DFT results

Li3Ag3In2Al4Se12 (I-4) by LDA → me* 0.18 mₑ
ScYO₃ (R3̄, rhombohedral) by GGA-PBEsol → min. optical phonon freq. at Γ (imag. as negative) 166.2 1/cm, directionally averaged lattice thermal conductivity κL at 300 K 8.866 W/m·K, κph(300 K) perpendicular to the c axis 8.913 W/m·K, lattice thermal conductivity κL along c at 300 K 8.773 W/m·K, average κL at 300 K (isotopically pure) 8.868 W/m·K; vs measured: ScYO3 (cubic sesquioxide, Ia-3): thermal conductivity = 4.1 W/(m K) (single crystal, undoped)
ordered MgSn₀.₅Ge₀.₅P₂ (I4̄, tetragonal) by GGA-PBEsol → C33 80.11 GPa, C44 40.09 GPa, Poisson's ratio (Voigt–Reuss–Hill average) 0.310, longitudinal wave velocity of the polycrystalline aggregate 5.607 km s⁻¹, isotropic aggregate VS 2.942 km s⁻¹, θD^el 342.7 K
RaSrPd₂O₆ (P3m1, trigonal) by r²SCAN → volume 15.1 A^3/atom
InGaS₃ (P6₃/mmc, hexagonal) by GGA-PBEsol → min. optical phonon freq. at Γ (imag. as negative) -128.6 1/cm
BaMgS₂O₈ (R3̄, rhombohedral) by SCAN+rVV10 → formation energy from the elements -2.44 eV/atom
PtCu₄ (I4/m, tetragonal) by GGA-PBEsol → density of states within about 0.2 eV of the Fermi energy 0.330 states/eV per atom, G_VRH 55.93 GPa, Young's modulus E in the Hill approximation 152.8 GPa, C11 252.0 GPa, C12 152.1 GPa, C13 168.7 GPa
Sr₂CoAuN (P4/mmm, tetragonal) by GGA-PBEsol → volume 20.0 A^3/atom